Task: estimate the PBEsol on HSE06 geometries result for a chromium-for-titanium substitution in rutile TiO<sub>2</sub> (P4<sub>2</sub>/mnm, #136) (charge 0, spin 1, about C2 symmetry, nucleus: Cr with 6 O at 1.76 to 2.08 Å, part of the defect and with the most spin).
Answer: net spin on the atom (in its Voronoi cell) 1.850 electrons

Task: estimate the r2SCAN+rVV10 result for the W(110)/w-Al<sub>0.75</sub>Y<sub>0.25</sub>N(0001)/W(110) capacitor in short circuit (thickness 8 cation planes, ordered alloy, minority cation in zigzag chains, electrode bcc W strained to match the film, single polar domain) (remark: not checked against measurements; the electrode is strained by up to 5.4%; an interface reacted).
Answer: out-of-plane zero-field polarization of the structure in the film's middle (counted from the layered hexagonal structure) 118.4 μC/cm², electric displacement field in the film's middle 120.7 μC/cm² and out-of-plane strain in the film's middle (relative to the bulk at the same in-plane lattice) 0.2 %

Task: estimate the PBE0-D3(BJ)//ωB97X-D3(BJ) result for the reactant complex (RC) of the protolysis InCl2F(g) + HF(g) → InClF2(g) + HCl(g) (S = 0) (remark: not checked against measurements).
Answer: enthalpy at 298 K relative to the separated reactants -38.6 kJ/mol

Task: estimate the PBE0-D3(BJ)//ωB97X-D3(BJ) result for the protolytic elimination of HF from PtF<sub>6</sub> + HI to form PtF<sub>5</sub>I in the gas phase (remark: the same calculation in ωB97M-V missed its lab check on transition metals' reaction enthalpies; strong spin-orbit coupling is left out).
Answer: reaction enthalpy at 298 K -187.1 kJ/mol

Task: estimate the HISS result for P on Si's site with added H near the interface of Si4O5N2 on Si(001) (7.7 Å into the Si from interface 1) (remark: one site in one model; not checked against measurements).
Answer: binding energy (positive if bound) relative to a free H atom (Fermi level at mid-gap of Si) 1.03 eV and binding energy (positive if bound) relative to a free H atom (Fermi level at the CBM of Si) 1.73 eV

Task: estimate the DD-r2SCAN result for the complex formed by a lithium-for-gallium substitution and an interstitial hydrogen atom in monoclinic Ga<sub>2</sub>O<sub>3</sub> (at the Ga site with 4 O neighbors (average distance 1.84 Å), spin moment 1 μB in the 0 charge state and 0 μB in the -1 charge state).
Answer: transition level above valence band (0/-1) 2.14 eV and transition level below conduction band (0/-1) 3.41 eV

Q: What does r2SCAN with semicore states give for an In atom (bonded to 5 O at 2.10 to 2.23 Å) in indium zinc oxide (amorphous, 5 In per 1 Zn) (quenched, defect-free, sample ID 3) (remark: such values missed their lab check, which had only other elements; a learned potential made the glass)?
A: The quadrupole coupling C_Q of ¹¹⁵In is 161 MHz.

Q: What does ωB97X-D3(BJ) give for the first-order saddle point along the gas-phase silylation pathway from ZrF<sub>4</sub> + SiHCl<sub>3</sub> to Zr(SiCl<sub>3</sub>)F<sub>3</sub> + HF (reaction step 1 of 2 on the singlet potential energy surface)?
A: The magnitude of the imaginary frequency is 381 cm-1, the Zr-Cl distance (additional bond between the two reactants) is 2.72 Å and the total Hirshfeld charge on the first reactant's atoms is -0.14 e.

Task: estimate the r²SCAN result for an O atom (bonded to 1 In and 2 Ga; 3.49 Å from the defect) at interstitial H (charge -1; as H on metal; nearest metals Ga at 1.6 Å, In at 1.9 Å, Ga at 2.9 Å, In at 3.3 Å and Ga at 3.4 Å) in amorphous indium gallium zinc oxide with an atomic ratio of In:Ga:Zn = 2:3:1 (remark: not checked against measurements; a learned potential made the glass; usually not the lowest form at this charge; includes a lasting rearrangement of the glass; without the cell's charged background, about 0.2 eV higher per unit of positive charge; with the core hole its sign may differ).
Answer: initial-state O 1s binding-energy shift (relative to its element's mean in the defect-free film) -0.51 eV and initial-state O 1s binding-energy shift (relative to the same atom without the defect) 0.05 eV

Task: estimate the PBE0-D3(BJ)/SMD//B3LYP-D4 with no outer waters result for the aqueous equilibrium [Co(H2O)6]²⁺ + C10H8N2 ⇌ [Co(C10H8N2)(H2O)4]²⁺ + 2 H2O (ligand, in any protonation state: 2,2′-bipyridine) (remark: the same calculation in ωB97M-V/SMD missed its lab check; the method's mean absolute error on like measurements is 10.0 log units).
Answer: log10 of the binding constant at 25 °C 11.6

Q: What does r2SCAN+rVV10 give for an O atom (bonded to H and O, and to Zr of the surface; donating an H bond to O) of intact adsorbed H2O2 on hydroxyl-covered monoclinic ZrO<sub>2</sub>(-111) with a bridging OH density of 4.5 × 10¹⁴ cm⁻² (surface coverage 0.75 nm⁻²) (remark: at best metastable, as a reacted form is lower; a bond of the surface opens)?
A: The bond length O-H is 1.05 Å, the bond length O-O is 1.45 Å, the bond length O-Zr (to the surface) is 2.28 Å, the hydrogen-bond length from H to its acceptor (donated to O) is 1.44 Å and the height above the adsorbate-free surface's top heavy atom is 0.9 Å.

Q: What does binary-encounter-Bethe (BEB) theory on G0W0 levels//ωB97X-D3(BJ) give for gaseous InMe2(GeH3) (name: (germyl)dimethylindium) (remark: not checked against measurements)?
A: The total electron-impact ionization cross section at 70 eV is 16.3 Å², the total electron-impact ionization cross section at 100 eV is 15.5 Å², the total electron-impact ionization cross section at 200 eV is 12.0 Å², the total electron-impact ionization cross section at 500 eV is 7.04 Å² and the total electron-impact ionization cross section at 1000 eV is 4.27 Å².

Task: estimate the ωB97M-V/SMD//B3LYP-D4 result for aqueous-phase Si–H bond breaking induced by the NH<sub>2</sub>O⁻ ion in the Si native-oxide model cluster Si(OSiH<sub>3</sub>)(SiH<sub>3</sub>)<sub>2</sub>–H (plus 3 explicit H2O, etchant conc. 1 M, proceeding associatively on a path other than the lowest found) (remark: this method missed its lab check).
Answer: Gibbs energy barrier at 25 °C (largest rise from the reactants or any minimum reached first) 73.1 kJ/mol

Task: estimate the HSE06 (partly with r2SCAN force constants) + T-matrix and Boltzmann transport result for an interstitial fluorine atom in 4H-SiC (P6<sub>3</sub>mc, #186) (polytype 4H, defect charge +1, defect conc. 1E20/cm3, excl. free-carrier scattering, directional avg.) (remark: the same calculation in r2SCAN missed its lab check on dopants that give free carriers; the defect's scattering is probably a little low; rough, as an atom is too loosely held to be harmonic).
Answer: lattice thermal conductivity at 300 K (free paths limited by boundaries to 20 nm) 27.9 W/(m K), lattice thermal conductivity at 300 K (free paths limited by boundaries to 100 nm) 66.7 W/(m K) and lattice thermal conductivity at 300 K (free paths limited by boundaries to 1000 nm) 137 W/(m K)

Task: estimate the HSE06 on r2SCAN geometries result for an O atom (bonded to 2 In and 1 Ga; 3.99 Å from the defect) at interstitial H (charge +1; as a hydroxyl; nearest metals Ga at 2.4 Å, Zn at 2.6 Å, In at 2.7 Å, Ga at 3.2 Å and Zn at 3.3 Å) in reduced-density amorphous InGaZnO<sub>4</sub> (ρ = 4.75 g cm⁻³) (remark: such values missed their lab check; a learned potential made the glass; includes a lasting rearrangement of the glass).
Answer: quadrupole coupling C_Q of ¹⁷O 6.65 MHz

Task: estimate the rev-vdW-DF2 result for the reaction Ni(Me-amd)* → Ni* + Me-amd* on Al-terminated Ni2Al3(10-11) (Me-amd: N,N'-dimethylacetamidinate) (remark: this method puts whole depositions too far uphill).
Answer: reaction energy (each species adsorbed separately) -0.24 eV